DFT results

[HSE06 at r2SCAN's lattice] AlN, vacancy-H pair (Va_Al–Hᵢ), charge -2, Cs symmetry, local vibrational mode: the 2nd highest of 3, a bend or wag of H across its bond to N: wave number within the harmonic approximation = 1015 cm-1
[r2SCAN+rVV10//rev-vdW-DF2] CH adsorbed on the Si-terminated (112) surface of tetragonal MoSi₂ precovered with Si at 16.9 nm⁻², 1.24 nm² cell (remark: the same calculation in rev-vdW-DF2 missed its lab check on clean surfaces; the surface itself rearranges; the layer rearranges into a lower form than its reference; the layer has a lower arrangement that the search missed): formation energy ΔEf with respect to gaseous CH₄ and H₂ = 0.96 eV, change in E_ads with respect to the pristine surface (positive = less strongly bound) = 0.11 eV
[r²SCAN] amorphous indium gallium zinc oxide with an atomic ratio of In:Ga:Zn = 2:1:1, Zn atom (bonded to 4 O; 2.69 Å from the defect) at interstitial H (charge -1; as a hydroxyl; nearest metals Ga at 2.4 Å, In at 2.5 Å, In at 2.6 Å, Zn at 2.7 Å and In at 3.0 Å) (remark: such values missed their lab check; a learned potential made the glass; it may ionize in a larger cell; metals trap two of the electrons, and in HSE06 such forms are almost never as stable as charge +1; the sign means little, as η is near 1): ⁶⁷Zn quadrupolar coupling constant C_Q = 25.6 MHz, ηQ = 0.91
[r2SCAN with semicore states] In-Zn-O in the amorphous phase (In:Zn at. ratio 1:3), Zn atom (bonded to 4 O at 1.92 to 2.03 Å), defect-free, quenched sample 1 (remark: such values missed their lab check; a learned potential made the glass): ⁶⁷Zn quadrupolar coupling constant C_Q = -15.0 MHz
[ωB97X-D3(BJ)] gas-phase abstraction Si(CH3)3(N(CH3)2) + OH → Si(CH2)(CH3)2(N(CH3)2) + H2O: entropy change of the reaction at 298 K and 1 bar = 12.7 J/(mol K), ΣZPE(products) − ΣZPE(reactants) = -2.2 kJ mol⁻¹
[PBE0-D3(BJ)//ωB97X-D3(BJ)] the gas-phase dissociative ionization e⁻ + InMe2(OtBu) → InMe2 + OtBu⁺ (rearranged) + 2 e⁻ (remark: not checked against measurements): Eth (thermochemical, 0 K) = 9.19 eV
[rev-vdW-DF2] Cu(CH₃NC(CH₃)NCH₂)* on Cu(111): net Bader charge of the adsorbate = -0.39 e, adsorbate-induced work function change, one adsorbate per 0.9 nm² = -1.24 eV, highest harmonic vibrational frequency of the adsorbate = 3059 cm-1
[dielectric-dependent range-separated hybrid r2SCAN] Cr interstitial impurity inside a free-standing trigonal-prismatic (2H) MoSe₂ monolayer (remark: the same atoms are lower as another defect; such values missed their lab check): (0/-) level relative to the valence band maximum = 1.91 eV, (0/-) level's depth below the conduction band minimum = 0.52 eV, ε(0/-1) vs. vacuum = -4.07 eV
[rev-vdW-DF2] a parallel bilayer of H-WTe2 on H-MoTe2 midway between AbA BcB and AbA CaC stacking, sites lettered from the bottom, anions in capitals, strained to a common lattice (remark: not checked against measurements; sensitive to the choice of valence shells): energy relative to AbA BcB stacking = 20.73 meV per unit cell, interlayer separation measured between the facing planes of atoms = 3.598 Å
[r2SCAN-D4//ωB97X-D3(BJ)] gas-phase dissociative ionization e⁻ + ZnCl(acac) → ZnCl + acac⁺ (rearranged) + 2 e⁻, acac: acetylacetonato (remark: not checked against measurements): Eth (thermochemical, 0 K) = 12.49 eV
[PBEsol ΔSCF on r2SCAN+rVV10 geometries] H-terminated Si(100)-(2×1) (one H per dimer atom), C atom (in C6H19AlN3; bonded to 3 H and N; C-N 1.45 Å; one of 4 alike) of reacted Al(NMe2)3 (turned into C6H19AlN3 (with H from the slab, on Si)), coverage 0.85 per nm² (remark: not checked against measurements; other products may be lower): shift in carbon 1s binding energy from that of C bonded to 3 H and N in vapor-phase tris(dimethylamino)aluminum (TDMAA) = -0.89 eV
[PBEsol ΔSCF on r2SCAN+rVV10 geometries] dried amorphous SiO2, with strained, exposed Si and 1.4 free OH per nm², Hf atom (in Br3Hf; bonded to 3 Br, and to 2 O of the surface) of reacted HfBr4 (split into Br3Hf (on O and Si) and Br (on Si)), coverage 0.69 per nm² (remark: its lab check passed, but had no case like this; one small patch, and a learned potential made the glass; the surface is metastable, as it has a lower form; its calibration, in a metal, may not carry over; other products may be lower; less sure for a transition metal in a compound): Hf 4f7/2 core-electron binding energy (CEBE) from the adsorbate-free substrate's vacuum level on a scale anchored to one measured line = 22.39 eV
[HSE06 on r2SCAN geometries] amorphous indium gallium zinc oxide with an atomic ratio of In:Ga:Zn = 1:1:2, O vacancy (charge +1; the missing O was bonded to 3 In and 1 Zn; nearest metals Zn at 1.9 Å, In at 2.1 Å, In at 2.4 Å, In at 2.7 Å and Zn at 3.6 Å) (remark: not checked against measurements; a learned potential made the glass; it may ionize in a larger cell; this form is never the stable one in HSE06): standard deviation of the full EPR spectrum due to In, Ga and H hyperfine splittings = 408.2 mT, rms width of the whole ESR spectrum from In, Ga and H hyperfine coupling with the dominant nucleus omitted = 31.5 mT, normalized participation ratio of the spin density (~160-atom cell) = 0.046
[HSE06] baddeleyite-type HfO₂, Sc-H pair (Sc_Hf–Hᵢ), net spin 1 μB at charge -1 and 0 μB at charge -2 (remark: one charge is never the lowest (negative U); the pair isn't bound at some charges; one vibration describes it poorly; the host also self-traps holes; from an extrapolated curve; such barriers missed their lab check, and real ones can be far lower): Marcus hole-capture barrier, q = -2 = 0.03 eV
[detailed balance with unit sticking on rev-vdW-DF2] CH₃ adsorbate on NiSi₂(111), Si-terminated (remark: this method missed its lab check on binding energies): common logarithm of the desorption rate coefficient k_des in s⁻¹ at 200 °C = -11.1, common logarithm of the desorption rate coefficient k_des in s⁻¹ at 300 °C = -6.4, common logarithm of the desorption rate coefficient k_des in s⁻¹ at 400 °C = -3.1
[r²SCAN] O vacancy–NH complex near the amorphous SiO₂/amorphous InGaZnO₄ interface (model 2), 2.3 Å into the amorphous InGaZnO4 from interface 1 (remark: one site in one model; the defect moves or rebonds away from this site; an unsure charge correction; a lower structure may be missing; not checked against measurements): passivation energy E_pass with N₂ and H₂ molecules as atom reservoirs, negative for exothermic, at mid-gap EF of amorphous InGaZnO₄ = 1.36 eV, passivation reaction energy (negative if exothermic) from NH₃, releasing H₂, Fermi level at mid-gap of amorphous InGaZnO₄ = 2.35 eV
[PBEsol on r2SCAN+rVV10 geometries] Hf-substituted rutile TiO₂ (1 Hf_Ti per 8-f.u. cell), (001) film at 0% biaxial strain, space group C2/m, the ideal rutile cell's axes a ≤ b (remark: not checked against measurements): site-averaged aa component of the Ti Born effective charge tensor = 6.01 e, mean Ti BEC along b = 6.01 e, ⟨Z*cc⟩ of Ti = 7.38 e, site-averaged aa component of the Hf Born effective charge tensor = 5.88 e, mean Hf BEC along b = 5.88 e, ⟨Z*cc⟩ of Hf = 7.04 e
[rev-vdW-DF2//r2SCAN+rVV10] SiH2(NHtBu)2 adsorbed on bare α-Al2O3(0001), coverage 0.73 per nm², intact (remark: not checked against measurements; partly dissociated, with a bond stretched by over 18%; a bond of the surface opens): adsorption energy, negative when adsorption is favourable = -2.97 eV
[DD-PBE0] N_O in amorphous In-Ga oxide (In:Ga = 3:1), at an O site originally bonded to Ga at 1.93 Å, In at 2.14 Å, In at 2.16 Å, In at 2.27 Å (remark: a learned potential made the glass; not checked against measurements, and a related check on crystals missed; a single hole may be bound too weakly; one site in one model): (+/0) level's depth below the conduction band minimum = 0.49 eV, (0/-) level's depth below the conduction band minimum = 1.36 eV, (+/0) level relative to the valence band maximum = 2.54 eV, (0/-) level relative to the valence band maximum = 1.67 eV
[r²SCAN] amorphous indium gallium zinc oxide with an atomic ratio of In:Ga:Zn = 2:1:3, Zn atom (neighbours O at 1.93, 2.09 and 2.12 Å; H at 1.62 Å; nearest metal Zn at 2.94 Å; 1.62 Å from the defect) at an O vacancy holding two H (charge 0; as two H on metals; the missing O was bonded to 1 In, 1 Ga and 2 Zn; nearest metals Ga at 1.9 Å, Zn at 2.1 Å, Zn at 2.1 Å, In at 2.4 Å and Zn at 3.3 Å) (remark: such values missed their lab check; a learned potential made the glass): ⁶⁷Zn quadrupolar coupling constant C_Q = -27.0 MHz, ηQ = 0.27
[r2SCAN with HSE06 band edges] GaP, N substituting for P (NP), with the pure elements as reservoirs (remark: not checked against measurements): formation energy (EF = Eg/2) = 1.16 eV, q minimizing the formation energy E_f(q) at EF = Eg/2 above the VBM = 0.00 e
[ωB97M(2)//PBE0-D3(BJ)] gas-phase reaction Nb(NEt2)5 → Nb(NEt2)4 + NEt2 (remark: not checked against measurements): ΔH_diss(298 K) of the bond = 215.8 kJ mol⁻¹
[r2SCAN-D4//ωB97X-D3(BJ)] gas-phase dissociation Ta(NtBu)H → TaH + NtBu (remark: not checked against measurements; a ground state's spin is unsure; lacks the spin-orbit correction): energy required to break the bond at T = 0 K = 6.19 eV
[r2SCAN+rVV10] uncovered Ir(111) surface, reaction N2H4 → NHNH2* + H* (dissociative adsorption), 1.02 nm² cell: Bader net atomic charge on the reacting N atom, transition state = -0.66 e, Bader net atomic charge on the reacting H atom, transition state = 0.19 e
[r2SCAN+rVV10] amorphous SiBCN with 8 at.% H (Si₂₈B₂₄N₅₄C₈H₁₀ model), one CO2 molecule, at one cell's bottleneck, in a ring of 7 Si, 4 B, 1 C and 10 N atoms, centred 2.17 Å from the nearest atom of the undisturbed glass, closest contact O to H 2.05 Å, at the transition state (remark: the glass is a bond-switching model; for the intact gas, which may also react with the glass): harmonic vibrational frequency of the guest's 7th highest mode with the glass atoms frozen = 170 cm-1, harmonic vibrational frequency of the guest's 8th highest mode with the glass atoms frozen = 110 cm-1
[harmonic transition-state theory on r2SCAN+rVV10//rev-vdW-DF2] the reaction CHCCHCCH* → CHCCHCC* + H* on Al/Co-terminated CoAl(110) (remark: the same calculation in rev-vdW-DF2 missed its lab check on barriers; the slab's lower magnetic state isn't used): base-10 logarithm of the forward reaction rate constant in s⁻¹ at 200 °C = 5.3, base-10 logarithm of the forward reaction rate constant in s⁻¹ at 300 °C = 6.7, base-10 logarithm of the forward reaction rate constant in s⁻¹ at 400 °C = 7.7, log10 of the reverse rate constant in s⁻¹ at 300 °C, per site at unit coverages = 4.8
[r2SCAN-D4//ωB97X-D3(BJ)] the gas-phase ion-pair formation e⁻ + Zr(OMe)2 → Zr(OMe)⁺ + OCH3⁻ + e⁻ (remark: not checked against measurements; a ground state's spin is unsure): Eth (thermochemical, 0 K) = 9.24 eV
[rev-vdW-DF2//r2SCAN+rVV10] bare Ru(0001) slab, inhibitor layer of butanal (bound by butanal → C4H7O* + ½ H2), 1.57 nm² cell (remark: r2SCAN+rVV10 missed its lab check on layers' densities and losses): mean reaction energy of the molecules added between 0 and 0.6 per nm² = -1.35 eV, mean reaction energy of the molecules added between 0.6 and 1.3 per nm² = -1.26 eV, mean reaction energy of the molecules added between 1.3 and 1.9 per nm² = -1.40 eV, mean reaction energy of the molecules added between 1.9 and 2.5 per nm² = -1.22 eV, mean reaction energy of the molecules added between 2.5 and 3.2 per nm² = -0.93 eV, mean reaction energy of the molecules added between 3.2 and 3.8 per nm² = -0.95 eV
[HSE06 on r2SCAN geometries] cubic InP (F4̄3m, No. 216), slip by 1/2[11̄0] on the (111) plane, in the shuffle set, with 10×10²⁰ free electrons per cm³ (remark: not checked against measurements): γus (normal and lateral relaxation) = 660 mJ/m²
[HSE06] single H atom adsorbed on free-standing pentagonal PdS₂ monolayer (remark: not checked against measurements): binding energy of the free neutral atom to the sheet (positive if bound) = 1.21 eV
[scalar-relativistic r2SCAN] an isolated pair of neutral Nb and Ba atoms, lowest electronic state found: HOMO energy at 0.8 Å = -3.48 eV, HOMO energy at 0.9 Å = -3.86 eV, HOMO energy at 1 Å = -3.93 eV, HOMO energy at 1.1 Å = -4.23 eV, HOMO energy at 1.2 Å = -4.17 eV, HOMO energy at 1.3 Å = -4.18 eV
[ωB97M-V//ωB97X-D3(BJ)] vapor-phase conversion of ZrCl₄ and CH₃ into ZrCl₃ and CH₃Cl by an abstraction mechanism (remark: this method missed its lab check on activation energies; the saddle lies below the separated products): activation enthalpy at 298 K relative to the separated reactants on the doublet surface = 96.1 kJ mol⁻¹